## orthorhombic ZrSi2O6 (C222)
DFT-LDA results
effective mass of electrons: 0.60 m₀

## rhombohedral BaAl2PbO6 (R32), external pressure of 3 GPa
PET-OMAD-S (machine-learned potential) results
average volume per atom: 11.0 Å^3/atom

## monoclinic In2SiGeO7 (Cm)
MACE-MPA-0+D3(BJ) (machine-learned potential) results
average volume per atom: 12.7 Å^3/atom

## ilmenite-type MnSnO3 (R-3), +0.75% uniaxial strain along [1-100]
GGA-PBEsol results
maximum local spin moment: 4.305 Bohr magnetons
strain-induced change in total energy: 0.309 meV per atom
uniaxial stress σ (positive in tension): 1.246 GPa

## monoclinic In3AuSn (Cm), +2.4% biaxial (001) strain at constant perpendicular cell length
GGA-PBEsol results
remark: doubtful
strain-induced change in total energy: 11.13 meV per atom

## tetragonal HfMoO4 (P4/mmm)
GGA-PBEsol results
remark: not the ground state; doubtful: the gap is so narrow that the bands may be inverted
harmonic average of the effective mass of holes over crystal directions: 1.351 m₀

## tetragonal In2GaSb3 (I-4m2)
GGA-PBE results
lattice constant a: 4.596 angstrom
cell length c: 19.49 angstrom
mass density: 5.362 g cm⁻³
mean NN distance: 2.794 angstrom
shortest center-to-vertex distance in the In coordination polyhedron: 2.852 angstrom
distance from In to its farthest first-shell neighbor: 2.857 angstrom

## orthorhombic Hf2TiMoSi4 (Pmmm)
GGA-PBE results
DOS within ~0.2 eV of EF: 0.602 states/eV per atom

## rock-salt YS
vdW-DF2 results
DOS at the Fermi level: 0.524 states/eV per atom
mean Fermi velocity ⟨vF⟩: 7.876 10⁵ m/s

## orthorhombic Ba3B2As4 (P212121), external pressure of 8 GPa
HSE06@PBE results
calculated Eg (direct): 0.817 eV

## orthorhombic Cd2SSe (I212121), biaxial ε∥ = +2%, (001) plane
GGA-PBEsol results
average volume per atom: 26.7 Å^3/atom

## Gd2ScNbO7 (Imma)
PBE+U results
average volume per atom: 13.3 Å^3/atom

## monoclinic SiGe2N4 (P21/m), external pressure of 4 GPa
GGA-PBEsol results
average volume per atom: 11.5 Å^3/atom

## orthorhombic ScHO2 (Cmc21), external pressure of 6 GPa
r2SCAN+D3(BJ) results
lattice constant a: 3.201 angstrom
length of lattice vector b: 12.22 angstrom
cell length c: 4.017 angstrom
mass density: 3.295 g cm⁻³
mean NN distance: 1.534 angstrom
shortest center-to-vertex distance in the Sc coordination polyhedron: 2.056 angstrom
experiment: ScHO2 (orthorhombic, Cmcm) at ambient pressure: density = 3020 kg/m³

## tetragonal SrTiO3 (I4/mcm)
GGA-PBE results
K0: 168 GPa
experiment: SrTiO3 (perovskite, Pm-3m): bulk modulus = 174 GPa (isotropic aggregate)

## monoclinic InGaO3 (Cm), biaxial ε∥ = -3%, (100) plane
GGA-PBE results
effective mass of electrons: 0.17 m₀